Relaxed structures from a DFT study of interstitial Au at the Lomer edge dislocation in Si (Fd-3m)

They can include metastable forms and reference structures, such as a clean host or a free molecule. Learned potentials proposed many of the starting structures, and made any amorphous part.

The defect in the dipole's cell (AuSi560, charge +1), relaxed in r2SCAN:
561
Lattice="19.118 -19.3038 -1.9265 19.1181 19.3038 1.9234 0 0 15.3992" pbc="T T T"
Si 31.564 -0.808 -0.053
Si 19.268 -17.171 0.045
Si 17.439 -15.786 0.017
Si 21.269 -15.812 0.015
Si 15.89 -11.67 0
Si 19.631 -11.719 0.003
Si 23.467 -11.72 0
Si 12.123 -11.554 -0.001
Si 25.443 -10.364 0
Si 10.19 -10.29 -0.001
Si 14.043 -10.286 -0.001
Si 17.778 -10.309 0
Si 21.551 -10.33 0
Si 8.268 -6.471 0
Si 12.107 -6.468 -0.001
Si 15.814 -6.306 -0.001
Si 19.511 -6.189 -0.001
Si 23.366 -6.167 0
Si 27.296 -6.06 0.005
Si 31.193 -6.081 0.026
Si 10.187 -5.234 0
Si 6.486 -5.02 0.001
Si 13.888 -5.018 -0.001
Si 17.562 -4.809 -0.001
Si 21.371 -4.801 -0.001
Si 33.234 -4.797 0.045
Si 25.248 -4.742 0
Si 29.232 -4.603 0.003
Si 9.011 -1.242 0
Si 11.389 -1.243 0
Si 5.448 -0.76 0.002
Si 14.97 -0.758 -0.001
Si 1.617 -0.705 0.002
Si 18.837 -0.702 0
Si 22.706 -0.662 -0.001
Si 26.648 -0.545 0
Si 36.227 -0.555 0.089
Si 18.869 -18.573 1.925
Si 21.417 -14.46 1.94
Si 17.596 -14.449 1.944
Si 19.546 -13.08 1.932
Si 23.411 -13.112 1.93
Si 15.822 -12.982 1.925
Si 10.189 -9.011 1.925
Si 14.041 -9.004 1.925
Si 17.772 -8.975 1.925
Si 21.538 -8.946 1.926
Si 25.429 -8.936 1.927
Si 29.282 -8.943 1.938
Si 8.258 -7.746 1.925
Si 12.118 -7.743 1.924
Si 15.883 -7.616 1.925
Si 19.614 -7.554 1.924
Si 23.453 -7.564 1.926
Si 27.348 -7.495 1.932
Si 10.191 -3.989 1.925
Si 6.585 -3.719 1.925
Si 13.8 -3.718 1.924
Si 17.376 -3.452 1.923
Si 21.195 -3.43 1.924
Si 25.13 -3.342 1.924
Si 33.423 -3.334 1.919
Si 8.504 -2.472 1.924
Si 11.88 -2.475 1.926
Si 4.994 -2.09 1.925
Si 15.392 -2.091 1.924
Si 19.183 -2.045 1.924
Si 23.034 -2.015 1.924
Si 35.599 -1.991 1.927
Si 27.02 -1.899 1.929
Si 7.951 1.904 1.927
Si 12.447 1.901 1.926
Si 3.961 2.037 1.931
Si 16.445 2.029 1.925
Si 20.3 2.062 1.924
Si 24.098 2.104 1.923
Si 27.622 2.477 1.918
Si 31.019 2.453 1.926
Si 10.199 3.119 1.927
Si 14.34 3.35 1.926
Si 6.06 3.356 1.927
Si 18.284 3.445 1.925
Si 22.111 3.467 1.924
Si 25.699 3.724 1.921
Si 32.922 3.731 1.92
Si 29.327 3.976 1.915
Si 8.25 7.486 1.926
Si 12.123 7.487 1.927
Si 16.029 7.577 1.927
Si 19.872 7.571 1.925
Si 23.608 7.627 1.923
Si 27.379 7.745 1.921
Si 10.183 8.927 1.928
Si 14.047 8.939 1.928
Si 17.947 8.965 1.927
Si 21.718 8.989 1.924
Si 25.454 9.01 1.922
Si 23.675 12.998 1.923
Si 16.072 13.148 1.922
Si 19.967 13.111 1.929
Si 18.092 14.493 1.948
Si 21.923 14.496 1.924
Si 29.225 -3.167 1.953
Si 31.442 -1.986 1.969
Si 34.573 2.163 2.004
Si 19.206 -17.231 3.847
Si 21.226 -15.851 3.847
Si 17.388 -15.836 3.847
Si 15.886 -11.671 3.849
Si 14.04 -10.288 3.849
Si 17.775 -10.31 3.849
Si 8.27 -6.471 3.85
Si 12.108 -6.467 3.848
Si 15.817 -6.303 3.849
Si 19.517 -6.186 3.848
Si 23.38 -6.16 3.848
Si 10.188 -5.234 3.849
Si 6.488 -5.02 3.85
Si 13.89 -5.018 3.849
Si 17.566 -4.807 3.848
Si 21.38 -4.799 3.848
Si 25.269 -4.737 3.85
Si 9.002 -1.24 3.849
Si 11.383 -1.24 3.85
Si 14.969 -0.758 3.849
Si 18.838 -0.702 3.849
Si 22.708 -0.661 3.849
Si 31.929 -0.557 3.834
Si 16.776 0.676 3.85
Si 20.646 0.718 3.849
Si 24.516 0.771 3.849
Si 28.108 1.245 3.845
Si 21.921 4.824 3.849
Si 25.604 5.025 3.846
Si 33.014 5.029 3.85
Si 29.314 5.23 3.84
Si 23.676 6.314 3.848
Si 27.392 6.467 3.843
Si 31.228 6.475 3.847
Si 21.719 10.323 3.85
Si 25.453 10.295 3.847
Si 17.943 10.358 3.85
Si 23.609 11.684 3.848
Si 22.124 15.85 3.849
Si 19.626 -11.721 3.856
Si 23.471 -11.714 3.851
Si 12.121 -11.557 3.851
Si 25.445 -10.362 3.853
Si 21.549 -10.333 3.852
Si 27.317 -6.054 3.86
Si 31.257 -6.034 3.854
Si 33.328 -4.73 3.855
Si 29.27 -4.606 3.87
Si 5.418 -0.759 3.851
Si 1.551 -0.698 3.853
Si 35.917 -0.651 3.858
Si 26.647 -0.542 3.85
Si 7.551 0.552 3.85
Si 12.837 0.551 3.85
Si 3.614 0.679 3.851
Si 34.089 0.751 3.857
Si 30.49 1.242 3.854
Si 10.194 4.579 3.852
Si 14.214 4.747 3.851
Si 6.175 4.752 3.853
Si 18.106 4.815 3.85
Si 8.234 6.042 3.853
Si 12.153 6.042 3.853
Si 16.104 6.175 3.852
Si 19.969 6.204 3.85
Si 14.04 10.373 3.854
Si 16.019 11.744 3.851
Si 19.873 11.744 3.853
Si 12.091 11.796 3.874
Si 18.301 15.875 3.859
Si 20.321 17.265 3.851
Si 18.86 -18.577 5.768
Si 17.572 -14.479 5.771
Si 21.406 -14.471 5.76
Si 19.529 -13.1 5.771
Si 23.402 -13.121 5.766
Si 15.82 -12.986 5.772
Si 10.189 -9.011 5.774
Si 14.041 -9.002 5.772
Si 17.773 -8.974 5.772
Si 21.546 -8.938 5.77
Si 25.436 -8.932 5.776
Si 29.304 -8.922 5.778
Si 8.258 -7.745 5.774
Si 12.117 -7.741 5.773
Si 15.884 -7.615 5.773
Si 19.617 -7.552 5.772
Si 23.462 -7.559 5.772
Si 27.358 -7.49 5.78
Si 10.19 -3.988 5.774
Si 6.582 -3.719 5.774
Si 13.799 -3.717 5.774
Si 17.379 -3.452 5.773
Si 21.202 -3.429 5.773
Si 25.146 -3.338 5.773
Si 33.456 -3.334 5.78
Si 29.29 -3.115 5.772
Si 8.502 -2.473 5.774
Si 11.878 -2.473 5.775
Si 4.988 -2.093 5.775
Si 15.393 -2.091 5.774
Si 19.187 -2.045 5.774
Si 23.042 -2.014 5.773
Si 35.57 -2.014 5.777
Si 27.041 -1.892 5.773
Si 31.554 -1.899 5.77
Si 7.942 1.902 5.775
Si 12.445 1.901 5.775
Si 3.944 2.032 5.775
Si 16.444 2.028 5.775
Si 20.299 2.062 5.774
Si 24.093 2.105 5.774
Si 34.515 2.102 5.777
Si 27.615 2.48 5.771
Si 30.996 2.478 5.773
Si 10.194 3.117 5.776
Si 14.339 3.349 5.776
Si 6.049 3.351 5.775
Si 18.283 3.445 5.775
Si 22.107 3.469 5.775
Si 25.694 3.725 5.772
Si 32.918 3.724 5.772
Si 29.307 3.992 5.77
Si 8.249 7.484 5.781
Si 12.125 7.488 5.779
Si 16.031 7.577 5.777
Si 19.871 7.572 5.774
Si 23.609 7.626 5.773
Si 27.379 7.743 5.77
Si 10.182 8.921 5.786
Si 14.05 8.94 5.78
Si 17.946 8.967 5.776
Si 21.719 8.988 5.775
Si 25.455 9.009 5.771
Si 29.307 9.012 5.773
Si 23.679 12.996 5.773
Si 16.102 13.145 5.777
Si 19.975 13.114 5.776
Si 18.108 14.501 5.781
Si 21.928 14.493 5.774
Si 19.241 -17.193 7.659
Si 17.392 -15.835 7.696
Si 21.247 -15.829 7.681
Si 15.886 -11.67 7.693
Si 19.632 -11.715 7.682
Si 23.466 -11.723 7.689
Si 12.122 -11.554 7.697
Si 25.44 -10.371 7.691
Si 10.189 -10.291 7.699
Si 14.041 -10.286 7.696
Si 17.776 -10.31 7.695
Si 21.552 -10.329 7.689
Si 8.27 -6.47 7.699
Si 12.108 -6.468 7.698
Si 15.817 -6.304 7.698
Si 19.518 -6.186 7.697
Si 23.383 -6.16 7.697
Si 27.331 -6.037 7.696
Si 31.265 -6.026 7.706
Si 10.188 -5.234 7.699
Si 6.488 -5.02 7.699
Si 13.89 -5.018 7.698
Si 17.567 -4.808 7.698
Si 21.382 -4.799 7.697
Si 25.273 -4.735 7.696
Si 33.333 -4.728 7.71
Si 29.294 -4.575 7.695
Si 9.001 -1.24 7.698
Si 11.382 -1.24 7.699
Si 5.415 -0.759 7.698
Si 14.969 -0.758 7.699
Si 1.546 -0.698 7.696
Si 18.838 -0.702 7.698
Si 22.708 -0.661 7.697
Si 35.908 -0.652 7.695
Si 26.649 -0.54 7.696
Si 31.949 -0.543 7.694
Si 7.548 0.552 7.699
Si 12.837 0.551 7.699
Si 3.61 0.677 7.698
Si 16.776 0.676 7.699
Si 20.646 0.719 7.698
Si 24.516 0.772 7.698
Si 34.089 0.767 7.704
Si 28.111 1.246 7.697
Si 30.493 1.245 7.695
Si 10.193 4.577 7.7
Si 6.17 4.747 7.699
Si 14.214 4.747 7.701
Si 18.105 4.816 7.7
Si 21.918 4.826 7.699
Si 25.603 5.025 7.698
Si 33.015 5.024 7.698
Si 29.307 5.235 7.698
Si 8.23 6.037 7.702
Si 12.154 6.04 7.702
Si 16.104 6.176 7.702
Si 19.967 6.206 7.7
Si 23.675 6.314 7.699
Si 27.387 6.472 7.698
Si 31.228 6.47 7.699
Si 21.72 10.325 7.699
Si 25.455 10.292 7.698
Si 14.051 10.377 7.704
Si 17.949 10.357 7.702
Si 16.03 11.743 7.704
Si 19.876 11.747 7.701
Si 23.612 11.682 7.698
Si 12.125 11.827 7.708
Si 22.119 15.85 7.699
Si 18.292 15.875 7.703
Si 20.31 17.258 7.698
Si 18.934 -18.512 9.577
Si 21.418 -14.461 9.606
Si 17.612 -14.432 9.586
Si 19.557 -13.068 9.606
Si 23.412 -13.115 9.615
Si 15.825 -12.98 9.618
Si 10.19 -9.011 9.623
Si 14.042 -9.004 9.622
Si 17.774 -8.976 9.62
Si 21.54 -8.946 9.617
Si 25.427 -8.943 9.612
Si 29.296 -8.928 9.622
Si 8.258 -7.745 9.624
Si 12.118 -7.742 9.623
Si 15.884 -7.617 9.622
Si 19.615 -7.554 9.62
Si 23.455 -7.566 9.617
Si 27.345 -7.504 9.605
Si 10.19 -3.988 9.624
Si 6.584 -3.719 9.623
Si 13.8 -3.717 9.623
Si 17.377 -3.453 9.623
Si 21.199 -3.43 9.622
Si 25.139 -3.339 9.62
Si 33.456 -3.315 9.632
Si 29.276 -3.121 9.619
Si 8.503 -2.472 9.623
Si 11.879 -2.474 9.623
Si 4.991 -2.091 9.624
Si 15.393 -2.091 9.623
Si 19.185 -2.045 9.623
Si 23.038 -2.014 9.622
Si 35.585 -2 9.626
Si 27.033 -1.893 9.619
Si 31.54 -1.899 9.614
Si 7.946 1.903 9.622
Si 12.446 1.901 9.624
Si 3.95 2.033 9.619
Si 16.443 2.029 9.624
Si 20.298 2.062 9.623
Si 24.091 2.107 9.621
Si 34.514 2.093 9.637
Si 27.616 2.476 9.625
Si 31 2.475 9.618
Si 10.196 3.117 9.624
Si 14.339 3.349 9.625
Si 6.052 3.35 9.623
Si 18.283 3.445 9.625
Si 22.106 3.47 9.623
Si 25.694 3.723 9.624
Si 32.922 3.722 9.625
Si 29.308 3.989 9.624
Si 8.253 7.487 9.623
Si 12.127 7.489 9.626
Si 16.032 7.579 9.627
Si 19.871 7.573 9.627
Si 23.609 7.626 9.624
Si 27.379 7.744 9.625
Si 10.189 8.929 9.625
Si 14.052 8.942 9.628
Si 17.947 8.969 9.629
Si 21.719 8.989 9.624
Si 25.454 9.01 9.624
Si 23.68 12.996 9.622
Si 16.105 13.148 9.63
Si 19.975 13.115 9.626
Si 18.11 14.504 9.627
Si 21.929 14.492 9.623
Si 19.267 -17.173 11.508
Si 21.269 -15.816 11.535
Si 17.469 -15.749 11.516
Si 15.891 -11.67 11.545
Si 19.631 -11.719 11.543
Si 23.468 -11.72 11.544
Si 12.124 -11.553 11.548
Si 25.443 -10.364 11.544
Si 10.19 -10.29 11.549
Si 14.044 -10.287 11.547
Si 17.779 -10.308 11.546
Si 21.551 -10.331 11.545
Si 8.27 -6.471 11.549
Si 12.107 -6.468 11.548
Si 15.815 -6.306 11.547
Si 19.512 -6.19 11.546
Si 23.368 -6.167 11.542
Si 27.291 -6.075 11.523
Si 10.188 -5.234 11.548
Si 6.488 -5.02 11.548
Si 13.889 -5.019 11.547
Si 17.563 -4.809 11.547
Si 21.372 -4.801 11.546
Si 25.252 -4.743 11.54
Si 33.301 -4.72 11.549
Si 29.227 -4.63 11.508
Si 9.006 -1.241 11.548
Si 11.385 -1.241 11.549
Si 5.428 -0.757 11.546
Si 14.968 -0.758 11.548
Si 1.567 -0.695 11.538
Si 18.835 -0.702 11.548
Si 22.701 -0.661 11.546
Si 36.015 -0.553 11.476
Si 26.632 -0.54 11.54
Si 7.557 0.554 11.548
Si 12.837 0.551 11.549
Si 3.626 0.681 11.546
Si 16.775 0.676 11.549
Si 20.643 0.719 11.548
Si 24.509 0.773 11.545
Si 30.491 1.241 11.537
Si 10.195 4.578 11.549
Si 6.177 4.751 11.545
Si 21.922 4.824 11.55
Si 25.604 5.026 11.548
Si 33.017 5.031 11.545
Si 8.235 6.042 11.547
Si 23.676 6.315 11.549
Si 31.231 6.477 11.546
Si 21.72 10.324 11.549
Si 25.453 10.295 11.549
Si 19.876 11.746 11.549
Si 23.61 11.684 11.548
Si 22.123 15.849 11.547
Si 18.299 15.88 11.548
Si 20.318 17.26 11.544
Si 31.236 -6.038 11.55
Si 31.889 -0.591 11.569
Si 34.101 0.75 11.579
Si 28.108 1.24 11.551
Si 14.215 4.747 11.55
Si 18.106 4.815 11.55
Si 29.317 5.232 11.551
Si 12.155 6.042 11.55
Si 16.105 6.176 11.551
Si 19.97 6.204 11.55
Si 27.393 6.468 11.55
Si 14.047 10.378 11.554
Si 17.944 10.362 11.556
Si 12.114 11.821 11.551
Si 16.022 11.752 11.559
Si 29.053 -3.215 13.423
Si 31.167 -2.034 13.387
Si 34.627 2.203 13.405
Si 19.065 -18.44 13.486
Si 21.414 -14.465 13.473
Si 17.601 -14.447 13.476
Si 19.549 -13.076 13.474
Si 23.409 -13.115 13.472
Si 15.828 -12.978 13.472
Si 10.189 -9.009 13.474
Si 14.043 -9.004 13.473
Si 17.774 -8.976 13.472
Si 21.54 -8.945 13.472
Si 25.43 -8.936 13.471
Si 29.29 -8.932 13.472
Si 8.257 -7.744 13.474
Si 12.118 -7.742 13.473
Si 15.884 -7.616 13.473
Si 19.615 -7.554 13.472
Si 23.455 -7.563 13.471
Si 27.349 -7.493 13.469
Si 10.193 -3.99 13.474
Si 6.593 -3.722 13.474
Si 13.799 -3.719 13.473
Si 17.369 -3.454 13.473
Si 21.177 -3.434 13.472
Si 25.078 -3.354 13.47
Si 33.069 -3.433 13.532
Si 8.509 -2.472 13.473
Si 11.881 -2.475 13.473
Si 5.011 -2.086 13.474
Si 15.389 -2.091 13.473
Si 19.173 -2.046 13.473
Si 23.007 -2.017 13.472
Si 26.94 -1.906 13.464
Si 36.007 -1.763 13.471
Si 7.953 1.904 13.473
Si 12.447 1.901 13.474
Si 3.964 2.037 13.469
Si 16.445 2.029 13.474
Si 20.301 2.062 13.474
Si 24.1 2.104 13.474
Si 27.627 2.483 13.472
Si 31.026 2.455 13.462
Si 10.199 3.119 13.474
Si 14.34 3.35 13.475
Si 6.062 3.356 13.472
Si 18.285 3.445 13.475
Si 22.112 3.467 13.474
Si 25.701 3.725 13.473
Si 32.935 3.73 13.472
Si 29.334 3.979 13.474
Si 8.251 7.486 13.473
Si 12.124 7.488 13.475
Si 16.03 7.578 13.476
Si 19.872 7.571 13.475
Si 23.608 7.627 13.474
Si 27.379 7.745 13.473
Si 10.184 8.927 13.473
Si 14.049 8.941 13.476
Si 17.947 8.966 13.477
Si 21.718 8.99 13.475
Si 25.454 9.01 13.474
Si 23.678 12.997 13.473
Si 19.975 13.112 13.474
Si 16.088 13.158 13.491
Si 18.105 14.496 13.462
Si 21.928 14.496 13.473
Au 33.845 -1.256 14.524
Si 7.568 0.556 15.4
Si 12.838 0.552 15.4
Si 3.655 0.686 15.4
Si 16.776 0.676 15.399
Si 20.646 0.718 15.399
Si 24.518 0.769 15.399
Si 34.49 0.992 15.388
Si 28.119 1.243 15.392
Si 30.513 1.238 15.391
Si 10.195 4.578 15.4
Si 14.214 4.747 15.4
Si 6.176 4.75 15.399
Si 18.106 4.815 15.4
Si 21.922 4.823 15.399
Si 25.605 5.026 15.397
Si 33.023 5.032 15.396
Si 29.318 5.232 15.395
Si 8.234 6.042 15.4
Si 12.153 6.042 15.401
Si 16.104 6.175 15.401
Si 19.97 6.203 15.4
Si 23.677 6.314 15.398
Si 27.394 6.467 15.396
Si 31.232 6.476 15.397
Si 21.717 10.326 15.399
Si 25.453 10.295 15.398
Si 14.04 10.374 15.403
Si 17.945 10.357 15.402
Si 16.02 11.739 15.403
Si 19.87 11.747 15.4
Si 23.608 11.684 15.398
Si 12.104 11.814 15.402
Si 18.369 15.813 15.408
Si 22.149 15.851 15.398
Si 20.347 17.269 15.393
